lanthanum polonide in Fm-3m by r2SCAN → red-green coordinate a* minus yellow-blue coordinate b* 22
Na12MgZn12In4Ge16 in I-43m by r2SCAN → red-green coordinate a* minus yellow-blue coordinate b* 5.0
YScTe2 in R-3m by r2SCAN → red-green coordinate a* minus yellow-blue coordinate b* 28
LiMgPtAuSb2 in Pmm2 by r2SCAN+rVV10 → red-green coordinate a* minus yellow-blue coordinate b* 2.0
ErSiS in P3m1 by r2SCAN → red-green coordinate a* minus yellow-blue coordinate b* 22
Y4BaLi2Te6 in P3m1 by r2SCAN → red-green coordinate a* minus yellow-blue coordinate b* 17
Co12SrB6 in R-3m by r2SCAN → red-green coordinate a* minus yellow-blue coordinate b* -3.0
La8GeSb5 in I-4 by r2SCAN+rVV10 → red-green coordinate a* minus yellow-blue coordinate b* 6.0
In8CuO8 in Fm-3m by r2SCAN → red-green coordinate a* minus yellow-blue coordinate b* -1.0
Be12SiB6 in Pmm2 by r2SCAN → red-green coordinate a* minus yellow-blue coordinate b* 14
Hf2CN in R-3m by r2SCAN → red-green coordinate a* minus yellow-blue coordinate b* -7.0
Sc4Nd3CaTe8 in P-3m1 by r2SCAN → red-green coordinate a* minus yellow-blue coordinate b* 12
pentacopper silicide in P-62m by r2SCAN → red-green coordinate a* minus yellow-blue coordinate b* -17
Li17Mg5Pd7Ge7Te4 in R3m by r2SCAN+rVV10 → red-green coordinate a* minus yellow-blue coordinate b* 21
Rh3Ga3Ge4 in Im-3m by r2SCAN → red-green coordinate a* minus yellow-blue coordinate b* 7.0